Crystal  Space group  Case  Functional  Result  observed
MnAu2  Immm  on the lattice of MnPt2  TPSS  N(E) within ~0.2 eV of E_F 0.428 states/eV per atom; mean Fermi speed 6.367 10⁵ m/s; spin polarisation in the vicinity of the Fermi level -35.99 %; max. atomic spin moment m_s 3.754 μB  unstrained MnAu2 (tetragonal, I4/mmm): ordered moment 3.04 μB (for Mn, 290 K)
YPtAuAg  I-4m2  -0.5% uniaxial strain along [001]  MS-PBEl  N(E) within ~0.2 eV of E_F 0.404 states/eV per atom; mean Fermi speed 5.452 10⁵ m/s; elastic strain energy 0.176 meV/atom; longitudinal stress in uniaxial tension (+) or compression (−) -0.515 GPa  -
BaSrCu2  P4/mmm  -  rMS-RPBEl  N(E) within ~0.2 eV of E_F 0.787 states/eV per atom; mean Fermi speed 4.479 10⁵ m/s  -
RuNiSi2  P4mm  -  HSEsol  N(E) within ~0.2 eV of E_F 0.210 states/eV per atom; mean Fermi speed 4.028 10⁵ m/s  -